First-principles data

NaTaO$_{3}$ (No. 148); DFT (PBEsol); crystallographic density D$_{x}$: 6.542 g/cm³; mean nearest-neighbour (NN) spacing: 2.001 Å; a-axis lattice constant: 5.321 Å; length of lattice vector c: 15.65 Å; average of the 6 shortest interatomic distances from the Ta site: 1.995 Å; vs measured: NaTaO3 (perovskite type, Pnma): density = 7.119 g/cm³ (X-ray cell volume)
LuTbMn$_{4}$ (No. 216); DFT (PBEsol); crystallographic density D$_{x}$: 10.56 g/cm³; mean nearest-neighbour (NN) spacing: 2.628 Å; a-axis lattice constant: 7.035 Å; average of the 6 shortest interatomic distances from the Mn site: 2.487 Å
PbSi$_{3}$C$_{3}$Sn (No. 156); rev-vdW-DF2; crystallographic density D$_{x}$: 5.934 g/cm³; mean nearest-neighbour (NN) spacing: 2.064 Å; a-axis lattice constant: 3.176 Å; length of lattice vector c: 28.59 Å; first-shell ⟨d⟩ at the Pb site: 3.028 Å
ZrSn$_{3}$C$_{4}$ (No. 215), +0.5% uniaxial strain along [001]; DFT (PBEsol); crystallographic density D$_{x}$: 6.393 g/cm³; mean nearest-neighbour (NN) spacing: 2.183 Å; shortest C nearest-neighbour distance: 2.180 Å; longest C–neighbour distance in the first coordination sphere: 2.189 Å; average transverse strain: -0.179 %
PbBr$_{2}$ (No. 166), started as R-3m (form 2); rVV10; crystallographic density D$_{x}$: 5.721 g/cm³; mean nearest-neighbour (NN) spacing: 3.083 Å; a-axis lattice constant: 4.460 Å; length of lattice vector c: 37.10 Å; minimum distance from Pb to any other atom: 3.083 Å; vs measured: PbBr2 (Pnma): density = 6.66 g/cm³ (298 K)
TiWNbC$_{2}$ (No. 160); r2SCAN meta-GGA; crystallographic density D$_{x}$: 9.538 g/cm³; mean nearest-neighbour (NN) spacing: 2.137 Å; a-axis lattice constant: 3.100 Å; length of lattice vector c: 21.88 Å; average of the 6 shortest interatomic distances from the Nb site: 2.240 Å
Ga$_{2}$B$_{4}$N$_{3}$P$_{3}$ (No. 38); PBE+D3(BJ); crystallographic density D$_{x}$: 3.116 g/cm³; mean nearest-neighbour (NN) spacing: 1.665 Å; a-axis lattice constant: 6.726 Å; length of lattice vector b: 3.096 Å; length of lattice vector c: 16.26 Å; first-shell ⟨d⟩ at the Ga site: 1.862 Å
B2 CoAl; DFT (PBE); crystallographic density D$_{x}$: 6.117 g/cm³; mean nearest-neighbour (NN) spacing: 2.474 Å; a-axis lattice constant: 2.857 Å; average of the 8 shortest interatomic distances from the Al site: 2.474 Å; vs measured: density = 6.04 g/cm³ (cubic, theoretical density), a = 2.86 Å (CsCl type)
SbGaP$_{2}$ (No. 115); DFT (PBE); crystallographic density D$_{x}$: 4.124 g/cm³; mean nearest-neighbour (NN) spacing: 2.486 Å; a-axis lattice constant: 3.991 Å; length of lattice vector c: 6.408 Å; average of the 4 shortest interatomic distances from the Sb site: 2.729 Å
ordered MnTe$_{0.5}$Se$_{0.5}$ (No. 156); DFT (PBEsol); crystallographic density D$_{x}$: 4.784 g/cm³; mean nearest-neighbour (NN) spacing: 2.583 Å; a-axis lattice constant: 4.266 Å; length of lattice vector c: 13.93 Å; average of the 4 shortest interatomic distances from the Te site: 2.691 Å
NbPt$_{3}$S$_{6}$Se$_{2}$ (No. 10); PBE+D3(BJ); crystallographic density D$_{x}$: 7.588 g/cm³; mean nearest-neighbour (NN) spacing: 2.429 Å; a-axis lattice constant: 5.186 Å; length of lattice vector b: 3.566 Å; length of lattice vector c: 12.17 Å; β (conventional cell): 90.34 °
CuAlO$_{2}$ (No. 123); PBE+D3(BJ); crystallographic density D$_{x}$: 4.848 g/cm³; mean nearest-neighbour (NN) spacing: 1.958 Å; a-axis lattice constant: 3.610 Å; length of lattice vector c: 3.220 Å; average of the 4 shortest interatomic distances from the Al site: 1.805 Å; vs measured: CuAlO2 (rhombohedral, R-3m): density = 5.104 g/cm³ (X-ray)